Computed values

Ba2FeS3 in Pnma was studied in r²SCAN+rVV10, where its electron m* (∥ b) equals 7.7 m_e, its electron m* (∥ a) equals 26 m_e and its effective electron mass in the c direction equals 29 m_e.

Within r²SCAN, Li2AgBi3Se6 in C2/m is found to have an electron m* (∥ b) of 0.15 m_e, an electron m* at 24° relative to [101] of 0.16 m_e and an electron m* at 17° relative to [10−1] of 0.80 m_e.

Within r²SCAN, HgCdGe2O6 in C2/c, monoclinic is found to have an electron effective mass along a direction 21° from the reciprocal axis c* of 0.27 m_e, an electron m* (∥ b) of 0.42 m_e and an electron m* at 3° relative to [10−1] of 0.44 m_e.

Rb2CuCl3 in Pnma, orthorhombic was studied in r²SCAN+rVV10, where its electron m* (∥ b) equals 0.34 m_e, its effective electron mass in the c direction equals 0.48 m_e and its electron m* (∥ a) equals 0.51 m_e.

Within r²SCAN+rVV10, Ga2Se2S in Imm2, orthorhombic is found to have an electron m* (∥ a) of 0.16 m_e, an effective electron mass in the c direction of 0.21 m_e and an electron m* (∥ b) of 0.24 m_e.

α-LaSc3(BO3)4 was studied in r²SCAN, where its electron m* at 8° relative to [10−1] equals 32 m_e and its electron m* at 17° relative to [101] equals 44 m_e.

Ba3CoRu2O9 in P-3m1, trigonal was studied in r²SCAN+U, where its electron effective mass in the ab plane equals 8.5 m_e.

Within r²SCAN+rVV10, Na2CdUSe4 in P2/m, monoclinic is found to have an electron m* (∥ b) of 2.5 m_e, an effective electron mass at 5° to the a direction of 3.9 m_e and an electron effective mass along a direction 5° from the reciprocal axis c* of 18 m_e.

La3NSe3 in P21/c was studied in r²SCAN+rVV10, where its effective electron mass at 17° to the a direction equals 0.71 m_e, its electron effective mass along a direction 17° from the reciprocal axis c* equals 0.98 m_e and its electron m* (∥ b) equals 1.1 m_e.

Within r²SCAN+rVV10, KNa2ScCl6 in R3, rhombohedral is found to have an electron effective mass in the ab plane of 48 m_e and an effective electron mass in the c direction of 20 m_e.

Within r²SCAN+rVV10, CaPuI6 in R-3, rhombohedral is found to have an electron effective mass in the ab plane of 9.8 m_e and an effective electron mass in the c direction of 3.2 m_e.

Within r²SCAN+rVV10, Ba2ScAlSe5 in Cmc21, orthorhombic is found to have an electron m* (∥ a) of 0.33 m_e, an effective electron mass in the c direction of 0.67 m_e and an electron m* (∥ b) of 1.8 m_e.